## clean (100) surface of silicon with p(2×2) ordering of buckled dimers, S atom (bonded to 4 F, and to 2 Si of the surface) of intact adsorbed SF4, coverage 0.85 × 10¹⁴ cm⁻²
r2SCAN+rVV10 results
remark: at best metastable, as a reacted form is lower
shortest bond length S-F: 1.62 Å
longest bond length S-F: 1.68 Å
shortest bond length S-Si (to the surface): 2.32 Å
longest bond length S-Si (to the surface): 2.36 Å
height above the adsorbate-free surface's top heavy atom: 1.6 Å